DFT results

| compound | space group | theory | Drude plasma energy ħΩ_p [eV] | √⟨v_F²⟩ [×10⁵ m/s] | ρλ [×10⁻¹⁶ Ω m²] | ħω_p,min [eV] | maximum plasma frequency [eV] | ρ_0λ along the best axis [×10⁻¹⁶ Ω m²] |
|---|---|---|---|---|---|---|---|---|
| IrPdZnIn | No. 47 | r2SCAN meta-GGA | 5.18 | 7.55 | 15.5 | 4.46 | 6.32 | 9.99 |
| La₃Ru₂Si₄ | No. 12 | r2SCAN meta-GGA | 2.61 | 3.09 | 23.9 | 1.98 | 2.95 | 19.4 |
| Cr₂Pd₂C | No. 166 | r2SCAN meta-GGA | 3.35 | 2.73 | 13.4 | 1.71 | 3.92 | 9.98 |
| LaPdCuAl5 | Imm2 | r2SCAN meta-GGA | 4.47 | 6.69 | 17.3 | 4.03 | 4.98 | 14.2 |
| Y2RhGeSi | C2/m | r2SCAN meta-GGA | 2.29 | 3.09 | 31.8 | 1.96 | 2.47 | 26.8 |
| Ca₅Ge₃F | No. 140 | r2SCAN meta-GGA | 1.36 | 2.07 | 61.0 | 1.11 | 1.75 | 37.8 |
| GaAl₅ | No. 65 | r2SCAN meta-GGA | 11.27 | 14.5 | 5.95 | 10.81 | 11.57 | 5.66 |
| CsK₂Ag₂Cl₇ | No. 139 | r²SCAN+rVV10 | 2.46 | 5.85 | 48.1 | 0.26 | 3.01 | 32.2 |
| Ti₃VGa₂N₂ | No. 156 | r2SCAN meta-GGA | 2.57 | 2.88 | 23.3 | 1.42 | 2.98 | 18.2 |
| Zr₂CuGa₂ | No. 12 | r2SCAN meta-GGA | 3.22 | 4.20 | 20.5 | 2.96 | 3.67 | 15.6 |
| Ca₅Zn₂Sb | No. 140 | r2SCAN meta-GGA | 2.52 | 3.23 | 28.5 | 1.72 | 2.83 | 24.2 |
| CaNi₆Sb₄ | No. 187 | r2SCAN meta-GGA | 3.69 | 4.36 | 16.4 | 3.43 | 4.15 | 13.0 |
| Ca₃LaV₄O₁₂ | No. 6 | r²SCAN+U | 1.74 | 3.94 | 63.6 | 0.03 | 2.19 | 40.2 |
| PuGa₂ | No. 191 | r2SCAN meta-GGA | 4.29 | 4.48 | 17.4 | 3.73 | 5.24 | 11.6 |
| Zr₆PdBi₂ | No. 189 | r2SCAN meta-GGA | 3.14 | 3.63 | 18.6 | 1.65 | 4.92 | 7.74 |
| Ba2Al | I4/mmm | r²SCAN+rVV10 | 2.61 | 4.40 | 33.1 | 1.77 | 2.95 | 25.5 |